When an O atom (bonded to 4 In; 2.93 Å from the defect) at an O vacancy holding one H (charge -1; as H on metal; the missing O was bonded to 1 In, 2 Ga and 1 Zn; nearest metals Ga at 1.8 Å, In at 2.0 Å, In at 2.2 Å, Zn at 2.5 Å and In at 3.2 Å) in amorphous indium gallium zinc oxide with an atomic ratio of In:Ga:Zn = 1:2:1 is calculated with HSE06 on r2SCAN geometries (remark: such values missed their lab check; a learned potential made the glass; the structure isn't a minimum in HSE06; metals trap two of the electrons, and in HSE06 such forms are almost never as stable as charge +1), the electric quadrupole coupling constant C_Q of the O-17 nucleus is 2.58 MHz.
When an O atom (bonded to 1 In, 1 Ga and 2 Zn at 1.85 to 2.20 Å) in amorphous In-Ga-Zn oxide (In:Ga:Zn = 1:3:6) (defect-free, quenched sample 2) is calculated with r2SCAN meta-GGA (remark: such values missed their lab check; a learned potential made the glass), the electric quadrupole coupling constant C_Q of the O-17 nucleus is -3.14 MHz and the EFG tensor asymmetry is 0.38.
We ran LAK on r2SCAN geometries on an O atom (bonded to 2 In and 2 Zn; 3.86 Å from the defect) at an O vacancy (charge +2; the missing O was bonded to 1 In, 1 Ga and 2 Zn; nearest metals In at 2.2 Å, Ga at 2.4 Å, Zn at 2.4 Å, Zn at 2.5 Å and In at 3.6 Å) in InGaZnO4 quenched into the amorphous state at 270 K ps⁻¹ (remark: such values missed their lab check; a learned potential made the glass; the sign means little, as η is near 1) and found that its electric quadrupole coupling constant C_Q of the O-17 nucleus is 3.58 MHz.
When an O atom (bonded to 1 In, 1 Ga and 2 Zn; 3.54 Å from the defect) at an O vacancy holding one H (charge +1; as H on metal; the missing O was bonded to 2 In and 2 Zn; nearest metals Zn at 1.9 Å, In at 2.1 Å, In at 2.5 Å, Zn at 3.0 Å and Ga at 3.4 Å) in amorphous indium gallium zinc oxide with an atomic ratio of In:Ga:Zn = 1:1:2 is calculated with LAK on r2SCAN geometries (remark: such values missed their lab check; a learned potential made the glass; the sign means little, as η is near 1), the electric quadrupole coupling constant C_Q of the O-17 nucleus is -3.36 MHz.
When an O atom (bonded to 1 In and 2 Zn; 2.82 Å from the defect) at interstitial H (charge -1; as a hydroxyl; nearest metals Zn at 2.6 Å, In at 2.6 Å, In at 2.7 Å, Ga at 3.0 Å and Ga at 3.1 Å) in amorphous indium gallium zinc oxide with an atomic ratio of In:Ga:Zn = 1:3:2 is calculated with HSE06 on r2SCAN geometries (remark: such values missed their lab check; a learned potential made the glass; metals trap two of the electrons, and in HSE06 such forms are almost never as stable as charge +1), the electric quadrupole coupling constant C_Q of the O-17 nucleus is 6.08 MHz.
When an O atom (bonded to 2 In and 1 Ga at 1.87 to 2.20 Å) in amorphous In-Ga-Zn oxide (In:Ga:Zn = 2:1:1) (defect-free, quenched sample 2) is calculated with LAK on r2SCAN geometries (remark: such values missed their lab check; a learned potential made the glass), the electric quadrupole coupling constant C_Q of the O-17 nucleus is 4.12 MHz.
We ran r2SCAN meta-GGA on an O atom (bonded to 2 In and 2 Zn; 3.19 Å from the defect) at an O vacancy holding one H (charge -1; as H on metal; the missing O was bonded to 2 In and 1 Zn; nearest metals In at 1.6 Å, In at 1.8 Å, Zn at 2.3 Å, In at 3.2 Å and In at 3.3 Å) in indium zinc oxide (amorphous, 1 In per 1 Zn) (remark: such values missed their lab check; a learned potential made the glass; the structure isn't a minimum in HSE06; it may ionize in a larger cell; metals trap two of the electrons, and in HSE06 such forms are almost never as stable as charge +1; the sign means little, as η is near 1) and found that its electric quadrupole coupling constant C_Q of the O-17 nucleus is 1.90 MHz and its EFG tensor asymmetry is 0.94.
We ran r2SCAN meta-GGA on an O atom (bonded to 4 In and 1 Zn; 3.76 Å from the defect) at interstitial H (charge -1; as a hydroxyl; nearest metals Zn at 2.3 Å, Zn at 2.4 Å, Ga at 2.5 Å, Ga at 2.6 Å and In at 2.6 Å) in amorphous indium gallium zinc oxide with an atomic ratio of In:Ga:Zn = 3:1:1 (remark: such values missed their lab check; a learned potential made the glass; it may ionize in a larger cell; metals trap two of the electrons, and in HSE06 such forms are almost never as stable as charge +1) and found that its electric quadrupole coupling constant C_Q of the O-17 nucleus is -2.55 MHz and its EFG tensor asymmetry is 0.68.
When an O atom (bonded to 2 In and 1 Ga; 3.02 Å from the defect) at an O vacancy holding one H (charge -1; as H on metal; the missing O was bonded to 2 In and 1 Ga; nearest metals Ga at 1.7 Å, In at 2.3 Å, In at 2.4 Å, Ga at 3.1 Å and In at 3.2 Å) in indium gallium oxide (amorphous, 1 In per 1 Ga) is calculated with HSE06 on r2SCAN geometries (remark: such values missed their lab check; a learned potential made the glass; metals trap two of the electrons, and in HSE06 such forms are almost never as stable as charge +1), the electric quadrupole coupling constant C_Q of the O-17 nucleus is 6.03 MHz.
We ran r2SCAN meta-GGA on an O atom (bonded to 2 In and 1 Ga at 1.85 to 2.21 Å) in amorphous indium gallium zinc oxide with an atomic ratio of In:Ga:Zn = 3:2:1 (defect-free, melt-quenched sample 2) (remark: such values missed their lab check; a learned potential made the glass) and found that its electric quadrupole coupling constant C_Q of the O-17 nucleus is 4.20 MHz and its EFG tensor asymmetry is 0.51.
We ran r2SCAN with semicore states on an O atom (bonded to 3 In at 2.01 to 2.09 Å) in amorphous In-Zn oxide (In:Zn = 5:1) (defect-free, quenched sample 1) (remark: such values missed their lab check; a learned potential made the glass) and found that its electric quadrupole coupling constant C_Q of the O-17 nucleus is 6.14 MHz.
When an O atom (bonded to 1 In, 1 Ga and 1 Zn; 1.77 Å from the defect) at an O vacancy (charge +2; the missing O was bonded to 2 Ga and 1 Zn; nearest metals Zn at 2.1 Å, Ga at 2.3 Å, Ga at 2.8 Å, Zn at 3.1 Å and In at 3.1 Å) in amorphous indium gallium zinc oxide with an atomic ratio of In:Ga:Zn = 2:1:2 is calculated with r2SCAN meta-GGA (remark: such values missed their lab check; a learned potential made the glass), the electric quadrupole coupling constant C_Q of the O-17 nucleus is 5.29 MHz and the EFG tensor asymmetry is 0.50.
When an O atom (bonded to 3 In; to 3 In and 1 Ga without the defect; 2.81 Å from the defect) at an O vacancy (charge +2; the missing O was bonded to 2 In and 2 Ga; nearest metals Ga at 2.2 Å, In at 2.3 Å, In at 2.5 Å, Ga at 2.8 Å and Zn at 3.3 Å) in amorphous indium gallium zinc oxide with an atomic ratio of In:Ga:Zn = 4:1:1 is calculated with HSE06 on r2SCAN geometries (remark: such values missed their lab check; a learned potential made the glass; includes a lasting rearrangement of the glass), the electric quadrupole coupling constant C_Q of the O-17 nucleus is 6.19 MHz.
When an O atom (bonded to 3 In and 1 Zn at 2.08 to 2.40 Å) in indium zinc oxide (amorphous, 1 In per 2 Zn) (defect-free, melt-quenched sample 2) is calculated with LAK on r2SCAN geometries (remark: such values missed their lab check; a learned potential made the glass), the electric quadrupole coupling constant C_Q of the O-17 nucleus is 2.54 MHz.
We ran r2SCAN meta-GGA on an O atom (bonded to 4 In; 3.39 Å from the defect) at an O vacancy (charge 0; the missing O was bonded to 2 In and 1 Ga; nearest metals In at 1.7 Å, In at 1.7 Å, Ga at 2.6 Å, Ga at 3.1 Å and Ga at 3.3 Å) in amorphous In-Ga oxide (In:Ga = 2:1) (remark: such values missed their lab check; a learned potential made the glass; it may ionize in a larger cell) and found that its electric quadrupole coupling constant C_Q of the O-17 nucleus is 2.03 MHz and its EFG tensor asymmetry is 0.50.
When an O atom (bonded to 4 In; 3.91 Å from the defect) at interstitial H (charge -1; as H on metal; nearest metals In at 1.9 Å, In at 1.9 Å, In at 2.7 Å, In at 2.7 Å and In at 3.4 Å) in glassy In2O3 is calculated with HSE06 on r2SCAN geometries (remark: such values missed their lab check; a learned potential made the glass; usually not the lowest form at this charge; includes a lasting rearrangement of the glass), the electric quadrupole coupling constant C_Q of the O-17 nucleus is -1.54 MHz.
We ran HSE06 on r2SCAN geometries on an O atom (bonded to 1 In and 2 Zn; 2.84 Å from the defect) at an O vacancy holding one H (charge -1; as H on metal; the missing O was bonded to 1 In and 3 Zn; nearest metals Zn at 1.6 Å, Zn at 1.8 Å, In at 2.0 Å, Zn at 2.2 Å and Zn at 3.1 Å) in amorphous indium gallium zinc oxide with an atomic ratio of In:Ga:Zn = 5:1:6 (remark: such values missed their lab check; a learned potential made the glass; it may ionize in a larger cell; metals trap two of the electrons, and in HSE06 such forms are almost never as stable as charge +1) and found that its electric quadrupole coupling constant C_Q of the O-17 nucleus is -3.52 MHz.
When an O atom (bonded to 3 Ga; 2.78 Å from the defect) at an O vacancy holding two H (charge 0; as two H on metals; the missing O was bonded to 3 Ga; nearest metals Ga at 1.9 Å, Ga at 2.0 Å, Ga at 2.4 Å, Ga at 3.3 Å and Ga at 3.4 Å) in gallium zinc oxide (amorphous, 2 Ga per 1 Zn) is calculated with HSE06 on r2SCAN geometries (remark: such values missed their lab check; a learned potential made the glass), the electric quadrupole coupling constant C_Q of the O-17 nucleus is 6.02 MHz.
We ran r2SCAN meta-GGA on an O atom (bonded to 1 In and 2 Ga; 3.68 Å from the defect) at interstitial H (charge -1; as a hydroxyl; nearest metals In at 2.6 Å, In at 2.8 Å, Ga at 2.9 Å, Ga at 3.0 Å and Ga at 3.4 Å) in indium gallium oxide (amorphous, 1 In per 2 Ga) (remark: such values missed their lab check; a learned potential made the glass; metals trap two of the electrons, and in HSE06 such forms are almost never as stable as charge +1) and found that its electric quadrupole coupling constant C_Q of the O-17 nucleus is 4.57 MHz and its EFG tensor asymmetry is 0.46.
We ran r2SCAN meta-GGA on an O atom (bonded to 2 In and 1 Ga; 3.65 Å from the defect) at interstitial H (charge -1; as a hydroxyl; nearest metals Ga at 2.2 Å, Zn at 2.2 Å, Ga at 2.5 Å, Zn at 2.6 Å and In at 3.1 Å) in amorphous In-Ga-Zn oxide (In:Ga:Zn = 4:2:3) (remark: such values missed their lab check; a learned potential made the glass; metals trap two of the electrons, and in HSE06 such forms are almost never as stable as charge +1; includes a lasting rearrangement of the glass) and found that its electric quadrupole coupling constant C_Q of the O-17 nucleus is 3.57 MHz and its EFG tensor asymmetry is 0.55.
We ran HSE06 on r2SCAN geometries on an O atom (bonded to 4 In; 3.94 Å from the defect) at interstitial H (charge -1; as a hydroxyl; nearest metals Zn at 2.6 Å, In at 2.7 Å, In at 2.8 Å, In at 3.0 Å and Ga at 3.2 Å) in amorphous indium gallium zinc oxide with an atomic ratio of In:Ga:Zn = 2:2:1 (remark: such values missed their lab check; a learned potential made the glass; metals trap two of the electrons, and in HSE06 such forms are almost never as stable as charge +1; includes a lasting rearrangement of the glass) and found that its electric quadrupole coupling constant C_Q of the O-17 nucleus is -3.36 MHz.
We ran LAK on r2SCAN geometries on an O atom (bonded to 3 In; 3.37 Å from the defect) at an O vacancy (charge 0; the missing O was bonded to 4 In; nearest metals In at 1.7 Å, In at 2.3 Å, In at 2.6 Å, In at 2.7 Å and Ga at 3.4 Å) in amorphous indium gallium zinc oxide with an atomic ratio of In:Ga:Zn = 10:1:1 (remark: such values missed their lab check; a learned potential made the glass; it may ionize in a larger cell) and found that its electric quadrupole coupling constant C_Q of the O-17 nucleus is 4.46 MHz.
When an O atom (bonded to 1 Ga and 3 Zn; 3.39 Å from the defect) at an O vacancy (charge +2; the missing O was bonded to 4 Zn; nearest metals Zn at 1.9 Å, Zn at 2.4 Å, Zn at 2.7 Å, Zn at 2.8 Å and Ga at 3.1 Å) in gallium zinc oxide (amorphous, 1 Ga per 5 Zn) is calculated with LAK on r2SCAN geometries (remark: such values missed their lab check; a learned potential made the glass; includes a lasting rearrangement of the glass), the electric quadrupole coupling constant C_Q of the O-17 nucleus is 2.03 MHz.
We ran HSE06 on r2SCAN geometries on an O atom (bonded to 3 Ga; 2.83 Å from the defect) at interstitial H (charge -1; as a hydroxyl; nearest metals Zn at 2.4 Å, Ga at 2.4 Å, Ga at 2.9 Å, Ga at 3.1 Å and Ga at 3.6 Å) in gallium zinc oxide (amorphous, 5 Ga per 1 Zn) (remark: such values missed their lab check; a learned potential made the glass; metals trap two of the electrons, and in HSE06 such forms are almost never as stable as charge +1; includes a lasting rearrangement of the glass) and found that its electric quadrupole coupling constant C_Q of the O-17 nucleus is 6.01 MHz.
When an O atom (bonded to 1 Ga and 2 Zn; to 2 Ga and 2 Zn without the defect; 2.99 Å from the defect) at interstitial H (charge -1; as H on metal; nearest metals Zn at 1.6 Å, Zn at 1.6 Å, Zn at 2.6 Å, Zn at 2.8 Å and Zn at 3.5 Å) in amorphous Ga-Zn oxide (Ga:Zn = 1:2) is calculated with LAK on r2SCAN geometries (remark: such values missed their lab check; a learned potential made the glass; usually not the lowest form at this charge; includes a lasting rearrangement of the glass; the sign means little, as η is near 1), the electric quadrupole coupling constant C_Q of the O-17 nucleus is 1.89 MHz.
When an O atom (bonded to 2 In and 1 Ga; to 2 In and 2 Ga without the defect; 3.25 Å from the defect) at an O vacancy holding two H (charge +2; as one H on metal and a hydroxyl; the missing O was bonded to 1 In and 2 Ga; nearest metals Ga at 1.7 Å, Ga at 2.2 Å, In at 2.4 Å, In at 3.2 Å and Ga at 3.4 Å) in indium gallium oxide (amorphous, 3 In per 1 Ga) is calculated with r2SCAN meta-GGA (remark: such values missed their lab check; a learned potential made the glass; includes a lasting rearrangement of the glass), the electric quadrupole coupling constant C_Q of the O-17 nucleus is 4.57 MHz and the EFG tensor asymmetry is 0.15.
When an O atom (bonded to 1 Ga and 2 Zn at 1.81 to 2.02 Å) in amorphous indium gallium zinc oxide with an atomic ratio of In:Ga:Zn = 1:1:4 (defect-free, melt-quenched sample 2) is calculated with HSE06 on r2SCAN geometries (remark: such values missed their lab check; a learned potential made the glass), the electric quadrupole coupling constant C_Q of the O-17 nucleus is -4.47 MHz.